* amorphous SiO2 with 4.1 OH per nm², tetrakis(dimethylamido)hafnium adsorbed on a full inhibitor layer of octylphosphonic acid (bound by OctPO3H2 + OH* → PC8H18O3* + H2O; 4.1 per nm²), less one molecule per cell,, 1.45 nm² cell, gas at 10 Pa: transition-state theory on HSE06-D3(BJ)//r2SCAN+rVV10 (remark: not checked against measurements; one patch of a glass that a learned potential made; the reference layer relaxed to a lower form; the slab has a lower form; with estimated vibrations) log10 of the equilibrium fractional coverage by the intact molecule at 250 °C, ignoring reactions -8.2
* amorphous HfO2 with 6.7 OH per nm² plus the O-MoO2Br* groups left by O-H* + MoO2Br2 → O-MoO2Br* + HBr, reaction MoO2Br* + H2 → MoHO2* + HBr, 1.19 nm² periodic slab, gas held at 10 Pa: transition-state theory on rev-vdW-DF2//r2SCAN+rVV10 (remark: not checked against measurements; one patch of a glass that a learned potential made) Arrhenius activation energy at 250 °C, relative to the adsorbed state 1.08 eV, log10(k/s⁻¹) from the adsorbed state at 250 °C -0.2, log10 of the back-reaction rate constant in s⁻¹ at 250 °C 11.5, Arrhenius activation energy for desorption of the gaseous product at 250 °C 0.36 eV, log10[k_des(product) (s⁻¹)] at 250 °C 11.8, log10 of the reactive sticking probability at 250 °C -13.3
* clean TiN(100) surface, reaction EtI → C2H4I* + H* (by C-H scission, with the H going to the surface's N; EtI = iodoethane), 1.16 nm² periodic slab, gas held at 10 Pa: transition-state theory on r2SCAN+rVV10 (remark: this method missed its lab check on sticking probabilities; a lower path may exist; the product can fall back, so it assumes a further step that takes 1 s; with estimated vibrations) log10 of the net rate per site in s⁻¹ at 150 °C, ignoring competing reactions -14.2, log10 of the net rate per site in s⁻¹ at 250 °C, ignoring competing reactions -13.9, log10 of the net rate per site in s⁻¹ at 350 °C, ignoring competing reactions -13.7, log10 of the net rate per site in s⁻¹ at 450 °C, ignoring competing reactions -13.5
* amorphous MoO3 with an OH density of 4.1 nm⁻², as a model of native Mo oxide, reaction MoCl5 → MoCl4* + Cl* at a full inhibitor layer of (dimethylamino)trimethylsilane (bound by SiMe3(NMe2) + H* → SiC3H9* + C2H7N; 2.7 per nm²), less one molecule per cell,, 1.46 nm² periodic slab, gas held at 10 Pa: transition-state theory on rev-vdW-DF2//r2SCAN+rVV10 (remark: not checked against measurements; a structure isn't fully relaxed; a surface atom is drawn up, over an unknown barrier; from a constrained structure, not a true saddle; one patch of a glass that a learned potential made; with estimated vibrations) log10(k/s⁻¹) from the adsorbed state at 400 °C 4.4
* clean (0001) surface of ruthenium, reaction Ru(tmm)(CO)3 → C7H5O3Ru* + H* (by C-H scission; Ru(tmm)(CO)3 = tricarbonyl(trimethylenemethane)ruthenium) at a full inhibitor layer of imidazole (bound by imidazole → C3H3N2* + ½ H2; 4.4 per nm²), less one molecule per cell,, in-plane cell area 1.57 nm²: optB88-vdW//r2SCAN+rVV10 (remark: not checked against measurements) E(adsorbed products) − E(separated reactants) -0.72 eV
* hydroxylated monoclinic ZrO2(-111), with 4.5 bridging OH per nm², carrying the product of O-H* + Ru(EtCp)(dmpd) → O-Ru(EtCp)* + Hdmpd, reaction Ru(EtCp)* + H2 → RuH(EtCp)* + H* (with that H on an atom that held the fragment), 1.33 nm² cell, gas at 10 Pa: transition-state theory on optB88-vdW//r2SCAN+rVV10 (remark: not checked against measurements; a barrierless path may exist; the reference surface relaxed to a lower form; the surface rearranged as it relaxed; with estimated vibrations) log10 of the back-reaction rate constant in s⁻¹ at 250 °C 4.9
* clean (110) surface of tungsten, reaction Si(OH)(OtBu)3 → Si(OtBu)3* + OH* (Si(OH)(OtBu)3 = tris(tert-butoxy)(hydroxy)silane) at a full inhibitor layer of (dimethylamino)trimethylsilane (bound by SiMe3(NMe2) → SiC5H14N* + ½ H2; 2.0 per nm²), 1.48 nm² periodic slab, gas held at 10 Pa: transition-state theory on optB88-vdW//r2SCAN+rVV10 (remark: not checked against measurements; a product has no bond to the surface, and might desorb; an unconfirmed saddle; its electronic state is in doubt; other bonds change too; with estimated vibrations) log10 of the back-reaction rate constant in s⁻¹ at 250 °C -15.9
* clean (111) surface of copper, reaction Al(iBu)3 → AlC8H18* + C4H8* + H* (in which further bonds part too; Al(iBu)3 = triisobutylaluminium), in-plane cell area 1.48 nm²: optB88-vdW//r2SCAN+rVV10 (remark: not checked against measurements; other bonds change too) E(adsorbed products) − E(separated reactants), with the surface annealed -1.65 eV
* clean distorted cubic-phase TaN(100), reaction [C2H3O2]* + MoO2Cl2 → Cl* + [C2H3O2]MoO2Cl* at a full inhibitor layer of acetic acid (bound by AcOH → C2H3O2* + ½ H2; 5.2 per nm²), 1.54 nm² periodic slab, gas held at 10 Pa: transition-state theory on optB88-vdW//r2SCAN+rVV10 (remark: not checked against measurements; an unconfirmed saddle; in the adsorbed product the ligand only bridges to the surface; its electronic state is in doubt; the adsorbed precursor is ionized, so this holds only at about one per cell; the ideal slab's distortion is peculiar to this cell; the product can fall back, so it assumes a further step that takes 1 s; with estimated vibrations) log10 of the net rate per site in s⁻¹ at 250 °C, ignoring competing reactions -9.7, log10 of the net rate per site in s⁻¹ at 400 °C, ignoring competing reactions -10.9, log10 of the net rate per site in s⁻¹ at 550 °C, ignoring competing reactions -11.6
* clean (110) surface of molybdenum, reaction ZnEt2 → C4H9Zn* + H* (by C-H scission; ZnEt2 = diethylzinc) at a full inhibitor layer of butanethiol (bound by BuSH → C4H9S* + ½ H2; 5.9 per nm²), less one molecule per cell,, in-plane cell area 1.54 nm²: r2SCAN+rVV10 (remark: not checked against measurements; other bonds change too; the top may be a constrained point on the way into the layer) ΔE‡ relative to the separated reactants -0.37 eV, change in transition-state energy due to the inhibitor (inhibited − uninhibited, most favorable site on each) 1.35 eV
* amorphous Si3N4 surface with 4.3 NH2 nm⁻² and 4.3 NH nm⁻², reaction N-H* + HfCl4 → N-HfCl3* + HCl at a full inhibitor layer of (3-aminopropyl)triethoxysilane (bound by APTES → SiC9H22NO3* + H*; 1.7 per nm²), 1.16 nm² periodic slab, gas held at 10 Pa: transition-state theory on rev-vdW-DF2//r2SCAN+rVV10 (remark: not checked against measurements; its edge-sharing tetrahedra may be unusually reactive; one patch of a glass that a learned potential made; other bonds change too; the reference layer relaxed to a lower form; the slab has a lower form; with estimated vibrations) log10 of the net rate per site in s⁻¹ at 150 °C, ignoring competing reactions -4.3, log10 of the net rate per site in s⁻¹ at 250 °C, ignoring competing reactions -0.7, log10 of the net rate per site in s⁻¹ at 350 °C, ignoring competing reactions 1.4
* amorphous Al2O3 with 7.2 OH per nm², carrying the product of O-H* + Ru(C6H6)(chd) → O-Ru(C6H6)(chd·H)*, reaction Ru(C6H6)(chd·H)* + H2 → RuH(C6H6)* + chd·H2, 1.11 nm² cell: r2SCAN+rVV10 (remark: one patch of a glass that a learned potential made; the slab has a lower form) length of the Ru-H bond created by the reaction, measured in the product 1.55 angstrom